Task: estimate the r²SCAN-D4//ωB97X-D3(BJ) result for the gas-phase dissociative electron attachment e⁻ + La(NH2)(OiPr)2 → La(NH2)(OiPr) + OiPr⁻ (remark: not checked against measurements).
Answer: thermodynamic energy threshold E_thr at 0 K 2.84 eV

Task: estimate the B2GP-PLYP-D3(BJ)//ωB97X-D3(BJ) result for the gas-phase dissociative ionization e⁻ + CoCp(thf) → Co(thf)⁺ + Cp + 2 e⁻ (thf: tetrahydrofuran) (remark: not checked against measurements).
Answer: thermodynamic energy threshold E_thr at 0 K 9.16 eV

Task: estimate the PBE0-D3(BJ)//ωB97X-D3(BJ) result for the gas-phase dissociative electron attachment e⁻ + MgCp(NHtBu) → Mg(NHtBu) + Cp⁻ (remark: not checked against measurements).
Answer: thermodynamic energy threshold E_thr at 0 K 1.73 eV

Task: estimate the B2GP-PLYP-D3(BJ)//ωB97X-D3(BJ) result for the gas-phase dissociative ionization e⁻ + SbCl2(SMe) → SbCl2 + SMe⁺ (rearranged) + 2 e⁻ (remark: not checked against measurements).
Answer: thermodynamic energy threshold E_thr at 0 K 10.44 eV